DFT results

With r²SCAN+rVV10, we obtain for ZrCa2O3 [P63/mmc] a density of 4.75 g/cm³, an energy above competing phases of 69 meV/atom and a cohesive energy of 6.27 eV/atom.
Calculations on Sn2InRh4Co2Ti2Li [I4/mmm] with DFT (PBEsol) yield a net moment of 0.16 μB per atom.
Calculations on CsMgB3F12 [R3c] with r2SCAN meta-GGA yield a volume of 14.2 Å³ per atom.
With r2SCAN meta-GGA, we obtain for AlInMg2Dy2La2 [P-4m2] a volume of 27.7 Å³ per atom.
With r²SCANh, we obtain for Ag2BF6 [Pm] an energy of formation of -2.08 eV per atom.
With r²SCAN+rVV10, we obtain for In6As10O23 [Cm] a net moment of 0.00 μB per atom.
With AFQMC on cohesion (against r²SCAN), we obtain for Cs4PH2I3 [Fmm2] a correction by AFQMC to the cohesive energy of 0.11 eV per atom.
Calculations on potassium tetrachloroaurate(III) [Cmcm] with HSE06 hybrid DFT yield a calculated band gap of 2.74 eV.
With r2SCAN meta-GGA, we obtain for GaCoMn [P-3m1] a bulk modulus of 128 GPa.
Calculations on the SnZnSbAs (10-14) surface [R3m] with r²SCAN+rVV10 yield a surface energy of 0.62 J/m².
Calculations on MnNb3C [Cm] with r2SCAN meta-GGA yield a density of 7.39 g/cm³, an energy above competing phases of 173 meV/atom, a cohesive energy of 6.22 eV/atom and a states at Fermi level of 0.52 per eV per atom.
With LAK, we obtain for orthorhombic barium disilicide a density of 3.53 g/cm³ and an energy above competing phases of -44 meV/atom. As measured, it has a density of 3.68 g/cm³ (orthorhombic BaSi2 type).
Calculations on V2SiO4 [Fd-3m] (double counting: following, bands: r2scan, kelvin: 600) with r²SCAN+DMFT at 600 K with no U on the anions, paramagnetic yield a paramagnet's largest lasting local moment along one axis by DMFT of 2.81 μB.
Calculations on Ga2ZrO3 [Pc] with r2SCAN meta-GGA yield a net moment of 0.00 μB per atom.
With r2SCAN meta-GGA, we obtain for Mn3FeC [Pm-3m] an energy of formation of 0.06 eV per atom.
Calculations on vanadium dioxyfluoride [C2/m] with r²SCANh yield a calculated band gap of 2.84 eV.
With r2SCAN meta-GGA, we obtain for OsTe2 [Pa-3] a shear modulus of 98.2 GPa and a Young's modulus of 239 GPa.
Calculations on CuLa2SrO5 [Pnma] with r2SCAN meta-GGA yield a net moment of 0.00 μB per atom.
With HSE06 fit to orders, we obtain for VO2 [C2/c] (transition: Curie) a Curie-Weiss temperature by the fit to orders in HSE06 of -5 K. In the lab, VO2 (rutile, P42/mnm) shows a Curie-Weiss temperature of -720 K (magnetic susceptibility).
Calculations on CsFeO2 [P42/ncm] with r²SCAN+U yield a density of 4.57 g/cm³ and an energy above competing phases of 98 meV/atom.
Calculations on HgCuO2 [P21/c] with HSE06 hybrid DFT yield a calculated band gap of 2.49 eV.
Calculations on TiGe2N4 [Pnma] with r²SCAN+rVV10 yield a volume of 12.1 Å³ per atom.
With r2SCAN meta-GGA, we obtain for the D022 Pd3V (001) surface [I4/mmm] a work function of 4.48 eV.
Calculations on Fe2CuGeC2O4F12 [C2/c] with r²SCAN+rVV10 yield a volume of 12.8 Å³ per atom.
With r2SCAN meta-GGA, we obtain for the (11-22) surface of PrGaAl [P-6m2] a work function of 3.75 eV.
With r2SCAN meta-GGA, we obtain for CoTiGe [Pnma] a bulk modulus of 158 GPa.
With r2SCAN meta-GGA, we obtain for SrW5Si3 [Cmmm] a net moment of 0.00 μB per atom.
Calculations on Ti2GeWN6 [P21/c] with r2SCAN meta-GGA yield a density of 5.85 g/cm³, a cohesive energy of 5.90 eV/atom and a states at Fermi level of 0.12 per eV per atom.
With r²SCANh, we obtain for Y2PrH6 [Immm] a density of 4.78 g/cm³ and an energy above competing phases of 10 meV/atom.
With BEEF-vdW, we obtain for Ga2BeGeN4 [Pc] (compare: mixture) a formation energy in BEEF-vdW of -0.462 eV per atom, a spread of the formation energy over BEEF-vdW's ensemble of 0.146 eV per atom, a spread of the energy above the mixture of its competing phases of 4 meV per atom and a share of the ensemble in which it lies below the mixture of its competing phases of 0.00 %.
With r2SCAN meta-GGA, we obtain for Li3Ga3Ge2Si [P-4m2] a shear modulus of 53.4 GPa and a Young's modulus of 124 GPa.
With r²SCAN+U, we obtain for TiScMnO5 [P-1] an energy of formation of -3.10 eV per atom.